Simulation summary

Crystal	Symmetry	System	Functional	Remark	Result
La16TcO16Se3S8	Cm	-	r²SCAN	-	B_0 71 GPa
ordered HgSe₀.₅S₀.₅	P-4m2	(110) slab	r²SCAN	-	surface formation energy 0.15 J m⁻²
CsCl-type TmAu	Pm-3m	-	r²SCAN	-	density 13.92 g/cm³; electronic density of states at the Fermi level N(E_F) 0.46 per eV per atom
Sc₁₂Co₆In	Im-3	(211) slab	r²SCAN	-	WF 3.29 eV
SnNbS₂	P6₃/mmc	-	r2SCAN+rVV10	-	net magnetic moment μ 0.00 Bohr magnetons per atom
Mg₂Ag₅Sn	Pbam	Vac_Mg× defect, magnesium-rich environment	r²SCAN	-	ΔE_f 1.18 eV
NbV₅C₃	C2/m	-	r²SCAN	-	volume 11.6 Å³/atom
Sc₂GaTe	R-3m	-	r2SCAN+rVV10	-	E_f -0.92 eV/atom
Ag₂CdSiTeSe₃	Cm	start: r²SCAN	G0W0 from r2SCAN	-	min. E_g^dir (G0W0, r2SCAN start) 1.38 eV; minimum direct gap minus fundamental gap from G0W0 on top of r2SCAN 0.03 eV
K2Te2O5	P21/c	-	r2SCAN (on a learned potential's structures, which DFT didn't relax again where its forces were small, with any size correction from that potential's own relaxations)	-	interstitial Cu migration barrier along the lowest-energy path 0.204 eV
brownmillerite-type Ca₂Al₂O₅	-	(110) slab	r2SCAN+rVV10	about 2.2 eV more on a face of like energy	χ (semilocal DFT) -0.14 eV; ionization energy (IE) calculated with a semilocal XC functional 4.16 eV
PdAl₃	P2₁/m	-	r²SCAN	-	net magnetic moment μ 0.00 Bohr magnetons per atom
CoPt₁₅Se₁₆	Fmmm	-	r²SCAN	-	volume 21.5 Å³/atom
La₃Al₅O₁₂ garnet	-	Znᵢ defect	r2SCAN, against HSE06's band edges	-	depth of the defect's deepest level from the nearer band edge 1.08 eV
wurtzite ZnO	P6₃mc	-	PBEsol with ACBN0's U's	-	mean ACBN0 U_p of the most electronegative anion 6.1 eV
CdBeTe2	I-42d	-	r2SCAN+rVV10	-	hydrogenic donor binding energy 56.5 meV; effective donor Bohr radius a_D 12.7 Å; total (electronic + ionic) dielectric constant ε_0 for screening of a point charge 9.9
BaZnIn₃	I4mm	(112) slab	RPBE	relaxed again to a volume 8% larger than its try's	ΔE_N (RPBE) 0.83 eV
Fe2CoPt5	P4/mmm	(112) surface, slab: large	r²SCAN	-	meta-GGA (r2SCAN) adsorption energy for *H -0.47 eV; ΔE_ads(OOH) at the r²SCAN level 3.511 eV; atomic hydrogen adsorption energy minus OOH adsorption energy from the r²SCAN meta-GGA -3.98 eV
ordered In₀.₅Ga₀.₅N	Pmc2₁	-	HSE06 with spin-orbit coupling where it matters, averaged at 300 K, over all directions	-	direction-averaged hole mass from HSE06 0.89 m₀
Co₂Ga	Pnma	-	r²SCAN	-	maximum local moment m_max 1.61 Bohr magnetons; net magnetization 0.99 T; absolute spin polarisation at the Fermi level 2 %; energy gain of the FM state over the most stable alternative spin configuration 53 meV per magnetic atom
Ti₁₈C₁₅N	C2/m	-	r²SCAN	-	density 4.81 g/cm³; cohesive energy of the solid 7.04 eV/atom; electronic density of states at the Fermi level N(E_F) 0.254 per eV per atom
MnSc7In8Se16	C2/m	(001) surface	r²SCAN	-	surface formation energy 0.12 J m⁻²
AgH₂As₃O₉	P-1	-	r2SCAN+rVV10	-	B_0 50 GPa
C4S2F12	P21/c	-	r2SCAN+rVV10	-	E_f -1.40 eV/atom
scheelite-type BaWO4	I41/a	(001) surface	r²SCAN	-	χ (semilocal DFT) 2.03 eV; ionization energy (IE) calculated with a semilocal XC functional 7.36 eV
Li₂Ge₂O₅	Ccc2	-	r²SCAN	-	net magnetic moment μ 0.00 Bohr magnetons per atom
CaLa2CoO6	R-3	interstitial He	r²SCAN	-	binding energy of a single interstitial He atom -1.44 eV; volume change on inserting one He atom 4.5 Å3; net cell magnetic moment change ΔM for one added He atom 0.00 Bohr magnetons
ordered Ta₀.₇₅Nb₀.₂₅VO₅	Pm	-	G0W0 from r2SCAN (with r2SCAN's spin-orbit coupling added)	-	calculated G0W0+SOC direct band gap 3.88 eV; calculated minimum direct gap minus fundamental gap from G0W0 with spin-orbit coupling 0.04 eV
MnPt₂Se₆	C2/m	-	r2SCAN+rVV10	the magnetic order is undecided	net magnetic moment μ 0.35 Bohr magnetons per atom
Pr3Si2	P4/mbm	(310) surface	r²SCAN	-	surface formation energy 1.06 J m⁻²
K3GdI3Cl3	R3	-	an estimate of Ce³⁺'s light (r2SCAN+U ΔSCF and a learned potential's force constants)	-	predicted Stokes shift ΔS of the Ce³⁺ activator 0.11 eV; est. emission FWHM per band (Ce³⁺ doublet, 300 K) 126 meV
Mo₄N₃	Imm2	(011) slab	r²SCAN	-	meta-GGA (r2SCAN) adsorption energy for *H -1.24 eV; ΔE_ads(OH) at the r²SCAN level -1.831 eV; atomic hydrogen adsorption energy minus OH adsorption energy from the r²SCAN meta-GGA 0.59 eV